Compound; Space group; System; Method; Remark; Result
AlAg8; I4/mmm; biaxial ε∥ = +3%, (110) plane; SevenNet-l3i5 (machine-learned potential); without LO-TO splitting; maximum zone-center phonon frequency (no LO-TO splitting) 176 cm-1
BeMg3STe3; R3m; -; GGA-PBEsol; -; "hole conductivity effective mass (directional harmonic mean) 0.521 mₑ; Voigt–Reuss–Hill shear modulus 16.98 GPa; Young's modulus (Voigt–Reuss–Hill average) 45.34 GPa; second-order elastic constant C11 72.69 GPa; second-order elastic constant C12 38.02 GPa"
Zn6Pd3Nb2Zr; Imm2; -; GGA-PBEsol; -; volume 15.1 Å3/atom
In2SrI4; C2/m; biaxial ε∥ = -0.8%, (010) plane; r²SCAN50; -; computed E_gap 4.77 eV
Sn2GeC9; P3m1; -; r²SCAN+rVV10; -; computed E_gap 0.00 eV
Ni4ZrMg; F-43m; -; PET-OMat-S (machine-learned potential); without LO-TO splitting; maximum zone-center phonon frequency (no LO-TO splitting) 351 cm-1
In3AuCu2Pd3Hf3; Imm2; -; r²SCAN+SOC; -; ΔHf -0.52 eV atom⁻¹
LiAuNb; Cmme; -; r²SCAN; -; "cell length a 3.946 Å; unit cell dimension b 4.081 Å; lattice parameter c 12.62 Å; mass density 9.705 g/cm3; average nearest-neighbor distance 2.725 Å; shortest Nb–neighbor distance in the first coordination shell 2.838 Å"